Calculated properties

Compound  Symmetry  System  Theory  Remark  Result
RuSi  Pm-3m  free-standing 2.27 nm thick (110) film, 11 atomic layers, 300 K, current along [001]  RPBE on rescaled r²SCAN geometries  not checked against measurements  Sharvin conductance per width GSh/W at a Fermi-level offset of -0.2 eV 18.4 G₀/nm; Sharvin conductance per width GSh/W at a Fermi-level offset of -0.1 eV 19.0 G₀/nm; Sharvin conductance per width GSh/W at a Fermi-level offset of +0.1 eV 17.4 G₀/nm; Sharvin conductance per width GSh/W at a Fermi-level offset of +0.2 eV 16.2 G₀/nm
amorphous In₂O₃  -  O atom (bonded to 4 In; 2.87 Å from the defect) at an O vacancy (charge +2; the missing O was bonded to 4 In; nearest metals In at 2.1 Å, In at 2.3 Å, In at 2.6 Å, In at 2.7 Å and In at 3.3 Å)  r²SCAN  such values missed their lab check; a learned potential made the glass  C_Q(¹⁷O) 2.66 MHz; EFG asymmetry parameter η 0.76
TaN  No. 225  free-standing (111) slab, 0.64 nm thick,, 5 atomic layers, both faces Ta-terminated  r²SCAN  not checked against measurements  per-atom excess energy E_exc vs. bulk (0 K, extra atoms vs. Ta metal) 0.510 eV/atom; surface energy per nominal area at 0 K (excess atoms referenced to Ta metal) 2.43 J m⁻²
gas-phase ion-pair formation e⁻ + MnCp(CO)2(PF3) → Mn(CO)2(PF3)⁺ + Cp⁻ + e⁻  -  -  ωB97M-V//ωB97X-D3(BJ)  not checked against measurements; the double hybrid and the other functionals disagree  thermodynamic threshold energy at 0 K 9.30 eV
Ti2N  P42/mnm  In on Ti's site  r²SCAN  not checked against measurements  heat of solution of indium (references: bulk In and bulk Ti) 3.93 eV
diamond cubic Si  No. 227  Co interstitial defect (Coᵢ), charge 0, spin 1/2, about D3d symmetry, nucleus: Si with 4 Si at 2.36 Å, 5.88 Å from the atom with the most spin, mean of 2 alike  r²SCAN on HSE06 geometries  not HSE06's ground state  local spin population from Voronoi analysis 0.002 electrons
W(110), with half a layer of O in threefold hollows (2×1)  -  O atom (in OH; bonded to H, and to 3 W of the surface) of the adsorbed product of the step H2O → OH* + H* (H2O dissociates at a bond to H), coverage 0.88 per nm²  r²SCAN ΔSCF on r²SCAN+rVV10 geometries  its lab check passed, but had no case like this; the product may have lower forms  O 1s binding energy (referenced to the Fermi level, calibrated to one measured line) 532.44 eV
elementary step N₂O* → N₂* + O* on EtCp-covered Ir(111) (1.9 EtCp nm⁻²)  -  1.61 nm² cell  harmonic transition-state theory on rev-vdW-DF2  this method missed its lab check on clean surfaces' barriers; no saddle was found on the path  log₁₀ of the forward rate constant kf (s⁻¹) at 200 °C 12.9; log₁₀ of the forward rate constant kf (s⁻¹) at 300 °C 13.0; log₁₀ of the forward rate constant kf (s⁻¹) at 400 °C 13.1; log10 of the reverse rate coefficient in s⁻¹ per surface site at 300 °C, for unit coverages of the reacting species -4.2; log10 γ (reaction probability per gas-phase collision with the surface, no blocking by the layer, 300 °C) 0.0
interstitial Ge near the interface of HfO2/SiO2 on Si0.75Ge0.25(001) strained to Si  -  2.3 Å into the amorphous SiO2 from interface 4, the lower (001) face of Si0.75Ge0.25 against SiO2, bonded to 3 O at charge +2, bonded to 1 H + 1 O + 1 Si at charge 0  TASK  one site in one model; one charge is only metastable; the same calculation in HSE06 missed its lab check  trap energy ET − EV for the +2/+1 transition, with respect to the Si₀.₇₅Ge₀.₂₅ valence band -0.53 eV
BN  No. 216  B-site Mg (Mg_{B}), charge 0, spin 1/2, about C3v symmetry, nucleus: B with 4 N at 1.53 to 1.57 Å, 1.53 Å from the atom with the most spin, mean of 3 alike  PBEsol on HSE06 geometries  -  isotropic ¹¹B hyperfine coupling constant -8.12 MHz; ¹¹B anisotropic hyperfine constant b (A∥ = a + 2b) 0.87 MHz; CQ(¹¹B) 0.29 MHz; local spin population from Voronoi analysis 0.002 electrons
Si–H bond scission by HF(aq) in the Si(SiH₃)₃–H cluster model of Si  -  no further explicit waters, etchant at 1 mol/L, direct path with no adduct  ωB97M-V/SMD//B3LYP-D4  this method missed its lab check  free energy of the pre-reaction complex with respect to the isolated reactants at 25 °C 16.3 kJ mol⁻¹; free energy change at 25 °C from the separate reactants to the transition state for Si-F bond making, Si-H bond breaking and H transfer 175.8 kJ mol⁻¹; free energy of the product complex with respect to the isolated reactants at 25 °C -55.2 kJ mol⁻¹
MgZnO2  Pmc21  interstitial Al, an ordered alloy, in the growth that favours it most, with chemical potentials relative to the elements of -3.57 eV for Al  r²SCAN with HSE06 band edges  a lower state may be missing; the host itself is unstable; the chemical potentials are unsure; not checked against measurements  formation energy in the +1 charge state with the Fermi level at the valence band maximum 2.07 eV
hexagonal GaN  -  Ga-site W (W_{Ga}), charge +1, 2 unpaired electrons  r²SCAN  -  W displacement from the ideal lattice site 0.09 Å
gaseous SiF2(OtBu)  -  name: (tert-butoxo)difluorosilicon  CCSD(T)//ωB97X-D3(BJ)  not checked against measurements  vertical ionisation energy (VIE) 8.96 eV; adiabatic IP 7.42 eV; E(neutral) − E(anion) with both at the neutral equilibrium geometry 1.05 eV; adiabatic electron affinity (EA_a) 1.98 eV; first VDE of the corresponding monoanion 2.93 eV
bare (0001)-oriented α-Al₂O₃ substrate  -  ordered monolayer of the phosphonic acid C11H26NO3P (R-PO(OH)2 → RPO3H* + H*, R = 11-aminoundecyl, H* on a surface anion), 5.11 molecules per nm², 1 per cell  optB88-vdW on rev-vdW-DF2 geometries  this kind of calculation missed its lab check; such changes were mostly too negative; protons moved, so the layer isn't quite the equation's product; includes a rearrangement of the surface  vacuum level shift ΔE_vac on coating, excluding band bending -0.32 eV
In-Zn-O in the amorphous phase (In:Zn at. ratio 2:1)  -  In atom (bonded to 6 O at 2.07 to 2.35 Å), defect-free, quenched sample 6  LAK on r²SCAN geometries  such values missed their lab check, which had only other elements; a learned potential made the glass  ¹¹⁵In nuclear quadrupole coupling constant (C_Q) -191 MHz
breaking of the Sn-O bond in a cluster model of SnO₂, Sn(OH)₃-OSn(OH)₃, on reaction with HF₂⁻ in the aqueous phase  -  3 further explicit waters, etchant at 1 mol/L, a path on which the metal first binds the new group  ωB97M-V/C-PCM//B3LYP-D4  this method missed its lab check; includes the metal's uptake of water; the metal may hold too few waters; forms with a further bridge, which can be much lower, were left out  free energy of the product complex with respect to the isolated reactants at 25 °C -150.2 kJ mol⁻¹
TiSi₂  No. 63  Pt interstitial defect (Ptᵢ)  r²SCAN  not checked against measurements  dissolution energy of Pt, referenced to bulk Pt 1.15 eV
ordered Hf₀.₅Zr₀.₅O₂  No. 2  Hf-site Ag (Ag_{Hf}), an ordered alloy  HSE  -  spectral width of the emission at T = 300 K (h⁺ capture, initial q = -3) 0.66 eV
Zn2SnO4 (P4122) with Al on 3.12% of the Zn sites (7.7×10²⁰ cm⁻³)  -  periodic array of neutral dopants, site beside 6 O, at the undoped r2SCAN lattice, no spin-orbit coupling  r²SCAN  not checked against measurements  penetration of the Fermi level into the conduction band of the impurity-free host with as many electrons in a uniform positive background 0.969 eV
monoclinic HfO2  P21/c  Si on Hf's site next to W on Hf's site, charge -1, spin 1/2, about C1 symmetry, nucleus: O with 1 Si at 1.67 Å and 2 Hf at 2.11 to 2.19 Å, 4.89 Å from the atom with the most spin  r²SCAN on HSE06 geometries  may be spin-contaminated; in a test radical the isotropic part was over 25% off the all-electron value  ¹⁷O hyperfine coupling (Axx + Ayy + Azz)/3 63.3 MHz; ¹⁷O dipolar hyperfine coupling T (A∥ = a_iso + 2T) 8.31 MHz
MFM capacitor at V = 0 (film: Pca21 Hf₀.₅Zr₀.₅O₂ (001), both electrodes: TaN (111) with Ta termination)  -  8 cation planes thick, ordered alloy, rock-salt TaN strained to fit the film, abrupt single-domain model, polarization counted from cubic fluorite, with 1/2 F added for each outermost cation at its top interface  LDA on r²SCAN+rVV10 geometries  not checked against measurements; an electrode reconstructed  polarisation-induced change in mean electron barrier Δφn (both interfaces, up state minus down state) -0.56 eV; Eup − E_down per unit area -0.09 J m⁻²
α-cristobalite SiO2(101) with 4.9 single silanols per nm²  -  band of the O-H stretch of OH bonded to Si (2 modes per cell) at the reacting site after the step Ga-O-H* + HfCl4 → Ga-O-HfCl3* + HCl (earlier: GaMe3 binds at O-H and loses Me as CH4, then H2O replaces the grafted group's Me with OH, releasing CH4 (twice)), 1.6 nm² cell  rev-vdW-DF2  the product may have lower forms  mean internuclear distance r of the bonds taking part in the stretch 0.973 Å
B-O bond-breaking reaction in wet etching of borosilicate glass (modeled as a B(OH)₂-OSi(OH)₃ cluster) by aqueous H₃PO₄  -  6 further explicit waters, etchant at 1 mol/L, associative path  PBE0-D3(BJ)/SMD//B3LYP-D4  this method missed its lab check  free energy of the pre-reaction complex with respect to the isolated reactants at 25 °C 0.4 kJ mol⁻¹; activation free energy ΔG‡ from the isolated reactants to TS1 at 25 °C (H transfer with formation of the B-O bond) 40.8 kJ mol⁻¹; relative Gibbs energy of the intermediate adduct (25 °C, separated reactants taken as zero) 26.7 kJ mol⁻¹; ΔG‡ of the second TS (B–O scission with H transfer, 25 °C) measured from the separated reactants 55.8 kJ mol⁻¹; free energy of the product complex with respect to the isolated reactants at 25 °C 34.2 kJ mol⁻¹